DFT results

Q: What does DD-PBE0 on HSE06 geometries give for Lu on Hf's site next to S on O's site in monoclinic HfO2 (space group P21/c) (charge 0, spin 1/2, on the O site with 3 Hf at a mean 2.08 Å, about C1 symmetry, nucleus: S with 2 O at 2.35 to 2.57 Å, 3 Hf at 2.44 to 2.76 Å and 1 Lu at 2.89 Å, part of the defect and with the most spin) (remark: this charge is never the stable one)?
A: The quadrupole coupling eQVzz/h of ³³S is -31.4 MHz and the net spin on the atom (in its Voronoi cell) is 0.556 electrons.

Task: estimate the hybrid DFT (HSE06) result for a defect pair of a sulfur-on-phosphorus substitution and a nitrogen-on-phosphorus substitution in zinc-blende gallium monophosphide (charge 0, spin 1/2, about Cs symmetry, nucleus: S with 4 Ga at 2.40 to 2.59 Å, part of the defect, 2.59 Å from the atom with the most spin) (remark: this charge is never the stable one).
Answer: quadrupole coupling eQVzz/h of ³³S 6.01 MHz, field-gradient asymmetry η 0.21, net spin on the atom (in its Voronoi cell) 0.058 electrons, net s spin on the atom (in its PAW sphere) 0.016 electrons, net p spin on the atom (in its PAW sphere) 0.011 electrons and net d spin on the atom (in its PAW sphere) 0.005 electrons

Task: estimate the r²SCAN on HSE06 geometries result for a defect pair of a substitutional silicon atom and a substitutional sulfur atom in diamond (carbon) (charge -1, spin 1/2, about Cs symmetry, nucleus: S with 3 C at 1.72 to 1.97 Å and 1 Si at 1.93 Å, part of the defect, 1.97 Å from the atom with the most spin).
Answer: quadrupole coupling eQVzz/h of ³³S -20.2 MHz and net spin on the atom (in its Voronoi cell) 0.238 electrons

Q: What does PBEsol on HSE06 geometries give for a defect pair of a zirconium-on-aluminum substitution and a sulfur-on-nitrogen substitution in wurtzite aluminium nitride (space group P63mc) (charge -1, spin 1/2, about C1 symmetry, nucleus: S with 3 Al at 2.18 to 2.19 Å and 1 Zr at 2.42 Å, part of the defect, 2.42 Å from the atom with the most spin) (remark: the ground state is unsure)?
A: The quadrupole coupling eQVzz/h of ³³S is 3.30 MHz and the net spin on the atom (in its Voronoi cell) is 0.067 electrons.

Task: estimate the PBEsol on HSE06 geometries result for a defect pair of a substitutional sulfur atom and a substitutional platinum atom in diamond cubic elemental silicon (charge +1, spin 1/2, about C1 symmetry, nucleus: S with 3 Si at 2.33 Å and 1 Pt at 2.45 Å, part of the defect, 2.45 Å from the atom with the most spin).
Answer: quadrupole coupling eQVzz/h of ³³S 14.7 MHz and net spin on the atom (in its Voronoi cell) 0.025 electrons